DFT results

Calculations on a neutral platinum-on-germanium antisite defect in monoclinic ordered Pt₂Ge₀.₅Si₀.₅ (space group C2/m, No. 12) (24-atom supercell, referenced to the pure elements) with r2SCAN (remark: doubtful: it includes the strain energy of another functional's geometry) yield a formation energy of 2.50 eV. Calculations on a neutral Sr vacancy in Sr2CuO3 (space group Immm) (30-atom cell, from the pure elements) with MACE-MPA-0 (machine-learned potential) yield a formation energy of 5.57 eV.